Formula  Symmetry  System  Theory  Remark  Result
Ba-Y-Ru compound BaY3Ru  No. 51  (001) surface plane, 19.9-Å-thick slab  r2SCAN+SOC  -  D(E) averaged from about 0.2 eV below to about 0.2 eV above EF 1.011 states/eV per atom
Ta-Co compound TaCo  No. 194  (10-10) surface plane, 12.9-Å-thick slab  PET-OMat-S (machine-learned potential)  -  γ_surf 2.61 J/m^2
CGaOY  No. 12  -  HSE12  -  calculated band gap 1.82 eV
(101)-oriented BaBiFS2 surface  No. 129  11.8-Å-thick slab  vdW-DF3-opt1  doubtful: it includes the strain energy of another functional's geometry  γ_surf 0.67 J/m^2
Zr2PdGe2 (zirconium palladium germanide)  No. 127  (100) surface plane, 6.6-Å-thick slab  PBEsol  -  γ_surf 1.95 J/m^2
MnIr5  Cmmm  (010) surface, 5.7 Å film  r2SCAN  doubtful  electron work function 5.27 eV
AsIn3Se4Zn  No. 1  Cd replacing In (site 2 of 3), 1 of 12 replaced  r2SCAN+D3(BJ)-ATM  doubtful: it includes the strain energy of another functional's geometry  ΔE_sub 1.26 eV
Mg2Sc6C (magnesium scandium carbide)  No. 225  B replacing C, 1 of 4 replaced  PBEsol  -  D(E) averaged from about 0.4 eV below to about 0.4 eV above EF 1.194 states/eV per atom
Mg2Rh3In  P4/mmm  -  r2SCAN  -  D(E) averaged from about 0.2 eV below to about 0.2 eV above EF 0.398 states/eV per atom
Rh-Ni-Zn compound RhNiZn2  No. 225  (110) surface plane, 8.2-Å-thick slab  vdW-DF3-opt2  -  γ_surf 1.82 J/m^2
Sr3B2O6  R-3c  Ge substituting for B, 1 in 8  r2SCAN  -  ΔE_sub 4.26 eV
(010)-oriented ordered Cs0.4Li0.6I surface  No. 12  7.0-Å-thick slab  HSE06  -  VBM depth below vacuum 5.95 eV
HfTi4C2N3  R3m  neutral Ti vacancy (site 4 of 4), 40-atom cell, from the pure elements  r2SCAN+SOC  doubtful: it includes the strain energy of another functional's geometry  E_form 6.20 eV
Sc6IrTe2 (scandium iridium telluride)  No. 157  Cl replacing Te, 1 of 12 replaced  r2SCAN  -  ΔE_sub 0.60 eV
La2YRh4Sb3  P-4m2  -  optPBE-vdW  -  D(E) averaged from about 0.4 eV below to about 0.4 eV above EF 0.739 states/eV per atom
BaAuGe (barium gold germanide)  No. 198  -  r2SCAN  -  D(E) averaged from about 0.4 eV below to about 0.4 eV above EF 0.454 states/eV per atom
FeCoHfSi2  I-4m2  Ga substituting for Co, 1 in 5  optPBE-vdW  doubtful: it includes the strain energy of another functional's geometry  ΔE_sub 2.13 eV
rock-salt CdSe  -  Nb replacing Cd, 1 of 16 replaced  SG4  doubtful  ΔE_sub 0.33 eV
Al2As2GaIn3Sb4  No. 1  -  HSE06  -  onset energy of strong light absorption (abs. coeff. 10/μm) 2.000 eV; R at 589 nm 39.22 %; refractive index at 589 nm 4.246; k at 589 nm 0.650; refractive index at 193 nm 1.058; k at 193 nm 2.505
Ta4Nb2C5 (tantalum niobium carbide)  No. 12  Cl replacing C (site 3 of 3), 6.67% Cl-doped  r2SCAN  -  length of lattice vector a 5.512 Å; cell length b 9.550 Å; c lattice constant 5.491 Å; average distance from the dopant site to its 6 nearest neighbors 2.478 Å; relative change in volume per atom 2.843 %
Pb7S5Se2  No. 12  Bi replacing Pb (site 1 of 4), 1 of 21 replaced  r2SCAN+rVV10+SOC  doubtful: it includes the strain energy of another functional's geometry  ΔE_sub 0.95 eV
Ca-Y-Ir-Ga compound CaYIr2Ga  No. 44  (010) surface plane, 8.6-Å-thick slab  HSEsol  -  calculated band gap 0.00 eV
FH2K3  No. 164  -  HISS  -  Hill shear modulus 13.58 GPa; Hill Young's modulus EH 33.14 GPa; second-order elastic constant C11 37.43 GPa; second-order elastic constant C12 10.19 GPa; second-order elastic constant C13 11.65 GPa; second-order elastic constant C33 35.69 GPa
ScNiF5 (scandium nickel fluoride)  No. 15  neutral He interstitial, supercell size: 28 atoms, reference: pure elements  PBEsol  not the ground state  E_form 0.43 eV